First-principles data

crystal, space group, system, theory, remark, ΔE_sub [eV]
ScZrIn, P63/mmc, "Sn substituting for In, 1 in 12", GGA-PBEsol, -, -0.80
L12 Rh3Ti, -, "Sb_Rh, 1 in 24", rev-vdW-DF2, doubtful: it includes the strain energy of another functional's geometry, 0.18